Crystal  Symmetry  System  Method  Remark  Result
Na6SnWO8  No. 3  neutral vacant Na site (site 2 of 6), simulation box of 32 atoms  DFT (r2SCAN)  -  total spin magnetic moment of the cell 1 Bohr magnetons; maximum atom-resolved spin moment 0.270 Bohr magnetons
GeSi3O8  Pmmm  neutral Si vacancy (site 2 of 3), 36-atom cell  DFT (PBEsol)  doubtful: the moment doesn't fit the electron count, so bands are partly filled on this k-mesh  total spin magnetic moment of the cell 3.375 Bohr magnetons; maximum atom-resolved spin moment 0.377 Bohr magnetons
hafnium germanate  No. 65  neutral vacant Hf site, simulation box of 24 atoms  DFT (PBE)  doubtful: the moment doesn't fit the electron count, so bands are partly filled on this k-mesh  total spin magnetic moment of the cell 3.626 Bohr magnetons; maximum atom-resolved spin moment 0.681 Bohr magnetons
CsInO2  No. 194  neutral vacant In site, simulation box of 32 atoms  PW91  -  total spin magnetic moment of the cell 3 Bohr magnetons; maximum atom-resolved spin moment 0.493 Bohr magnetons
Y2CN3Br  No. 65  S on the N site (next to 4 Y), 1/12 substitution  DFT (PBEsol)  doubtful  total spin magnetic moment of the cell 0.259 Bohr magnetons; maximum atom-resolved spin moment 0.036 Bohr magnetons
ordered SnS1.5Se0.5  No. 10  Bi on the Se site, 1/4 substitution  PBE+D3(BJ)  doubtful  total spin magnetic moment of the cell 0.259 Bohr magnetons; maximum atom-resolved spin moment 0.044 Bohr magnetons
Ba3BAsO3  No. 194  neutral Cu interstitial, simulation box of 32 atoms  PBE0  doubtful  total spin magnetic moment of the cell 0.333 Bohr magnetons; maximum atom-resolved spin moment 0.014 Bohr magnetons
AgHF2  R-3m  neutral F interstitial, 52-atom cell  DFT (PBE)  -  total spin magnetic moment of the cell 1 Bohr magnetons; maximum atom-resolved spin moment 0.086 Bohr magnetons
InGaAsSb  No. 156  neutral vacant As site (next to 1 Ga and 3 In), simulation box of 32 atoms  SCAN  doubtful: the moment doesn't fit the electron count, so bands are partly filled on this k-mesh  total spin magnetic moment of the cell 0.556 Bohr magnetons; maximum atom-resolved spin moment 0.064 Bohr magnetons
Si2CO6  No. 5  B on the C site, 1/6 substitution  DFT (PBE)  -  total spin magnetic moment of the cell 1 Bohr magnetons; maximum atom-resolved spin moment 0.196 Bohr magnetons
rubidium trifluoromethoxide  No. 14  N on the O site, 1/4 substitution  DFT (r2SCAN)  -  total spin magnetic moment of the cell 1 Bohr magnetons
HfZr2TiO8  I-4  neutral Zr vacancy (4-fold site), 24-atom cell  DFT (PBEsol)  doubtful: the moment doesn't fit the electron count, so bands are partly filled on this k-mesh  total spin magnetic moment of the cell 0.578 Bohr magnetons; maximum atom-resolved spin moment 0.133 Bohr magnetons
BaSrCr2O6  No. 225  vanadium on the Cr site, 1/8 substitution  DFT (PBEsol)  -  total spin magnetic moment of the cell 1.302 Bohr magnetons; maximum atom-resolved spin moment 1.754 Bohr magnetons
6H-silicon carbide  -  Ga on the Si site (site 1 of 3), 16.7% Ga-doped  PBE+D3  doubtful  total spin magnetic moment of the cell 0.141 Bohr magnetons; maximum atom-resolved spin moment 0.066 Bohr magnetons
ScGa3Al2N6  No. 8  C on the N site (next to 2 Ga and 2 Sc), 5.56% C-doped  DFT (PBEsol)  -  total spin magnetic moment of the cell 1 Bohr magnetons; maximum atom-resolved spin moment 0.415 Bohr magnetons
ordered Zr0.5Ti0.5O2  No. 119  Sc on the Ti site, doped at 1 in 5, biaxially strained by -1% in the (001) plane  DFT (r2SCAN)  -  total spin magnetic moment of the cell 1 Bohr magnetons; maximum atom-resolved spin moment 0.210 Bohr magnetons
AlBN2  No. 115  neutral vacant B site, simulation box of 64 atoms  DFT (PBEsol)  -  total spin magnetic moment of the cell 3 Bohr magnetons; maximum atom-resolved spin moment 0.354 Bohr magnetons
chalcopyrite magnesium silicon phosphide  -  neutral vacant Mg site, simulation box of 32 atoms  DFT (PBE)  doubtful: the moment doesn't fit the electron count, so bands are partly filled on this k-mesh  total spin magnetic moment of the cell 1.183 Bohr magnetons; maximum atom-resolved spin moment 0.117 Bohr magnetons
ordered Cd0.25Zn0.75O  No. 156  N on the O site (site 1 of 4), 6.25% N-doped  PBE+U  doubtful: the moment doesn't fit the electron count, so bands are partly filled on this k-mesh  total spin magnetic moment of the cell 0.834 Bohr magnetons; maximum atom-resolved spin moment 0.305 Bohr magnetons
ordered In0.8Ga0.2P  No. 8  Pb on the In site (site 4 of 4), 1/12 substitution  DFT (PBEsol)  doubtful  total spin magnetic moment of the cell 0.274 Bohr magnetons; maximum atom-resolved spin moment 0.034 Bohr magnetons
NaLaZr2O6  No. 44  neutral vacant La site, simulation box of 40 atoms  DFT (r2SCAN)  -  total spin magnetic moment of the cell 3 Bohr magnetons; maximum atom-resolved spin moment 0.283 Bohr magnetons
alpha-lithium nitride  -  Ni on the Li site (6-fold site), 1/24 substitution  DFT (PBEsol)  -  total spin magnetic moment of the cell 1.083 Bohr magnetons; maximum atom-resolved spin moment 0.735 Bohr magnetons
Sr2CoReO6  I4/m  Y substituting for Sr, 10% Y  BLYP  doubtful  total spin magnetic moment of the cell 9 Bohr magnetons; maximum atom-resolved spin moment 2.312 Bohr magnetons
MgF2  Imma  Bi substituting for Mg, 1 in 8  DFT (r2SCAN)  -  total spin magnetic moment of the cell 1 Bohr magnetons; maximum atom-resolved spin moment 0.431 Bohr magnetons
Ga4Te3Se  P3m1  neutral Ga-on-Te antisite (site 2 of 3), 32-atom cell  PBE+D3(BJ)  doubtful: the moment doesn't fit the electron count, so bands are partly filled on this k-mesh  total spin magnetic moment of the cell 0.778 Bohr magnetons; maximum atom-resolved spin moment 0.101 Bohr magnetons
ordered WS0.5Se1.5  No. 156  neutral vacant W site (next to 3 S and 3 Se), simulation box of 24 atoms  DFT-LDA  doubtful  total spin magnetic moment of the cell 0.358 Bohr magnetons; maximum atom-resolved spin moment 0.036 Bohr magnetons
NaCu7O4  C2/m  Cl substituting for O (4-fold site), 1 in 8  DFT (PBEsol)  doubtful: the moment doesn't fit the electron count, so bands are partly filled on this k-mesh  total spin magnetic moment of the cell 0.619 Bohr magnetons; maximum atom-resolved spin moment 0.078 Bohr magnetons
K2CaC2O6  R-3m  Al substituting for C, 25% Al  DFT-LDA  doubtful  total spin magnetic moment of the cell 0.000 Bohr magnetons; maximum atom-resolved spin moment 0.000 Bohr magnetons
Na3Cl2I  P-3m1  Te substituting for I, 1 in 4  RPBE+D3  doubtful: the moment doesn't fit the electron count, so bands are partly filled on this k-mesh  total spin magnetic moment of the cell 0.777 Bohr magnetons; maximum atom-resolved spin moment 0.311 Bohr magnetons
Sr6GaN5  P63/mcm  C substituting for N (3-fold site), 1 in 10  DFT (r2SCAN)  -  total spin magnetic moment of the cell 1 Bohr magnetons; maximum atom-resolved spin moment 0.419 Bohr magnetons
hafnium oxide  No. 137  Sc on the Hf site, 12.5% Sc-doped  DFT (PBEsol)  doubtful: the moment doesn't fit the electron count, so bands are partly filled on this k-mesh  total spin magnetic moment of the cell 0.838 Bohr magnetons; maximum atom-resolved spin moment 0.056 Bohr magnetons
stannite-type copper cobalt tin sulfide  -  neutral Sn self-interstitial, simulation box of 32 atoms  LDA+U  doubtful: the moment doesn't fit the electron count, so bands are partly filled on this k-mesh  total spin magnetic moment of the cell 1.222 Bohr magnetons; maximum atom-resolved spin moment 2.110 Bohr magnetons